DFT results

formula, space group, theory, formation energy per atom [eV atom⁻¹]
Hf4RhCu, "P4/mmm, no. 123", r2SCAN+rVV10, -0.39
Ti2Te, "Pnma, no. 62", r²SCAN, -0.53
BaCuScTe3, "Cmcm, no. 63", r2SCAN+rVV10, -1.36
LiBiGe3Te5, "Cm, no. 8", r²SCAN, -0.24
ordered HgGe0.5Si0.5P2, "I-4, no. 82", HSE, -0.08
Rb2BaNb2O7, "C2/m, no. 12", r²SCAN, -2.86
Tl2GeS3, "P-1, no. 2", HSE, -0.47
Rb3SmF6, P21/c, r²SCAN, -3.52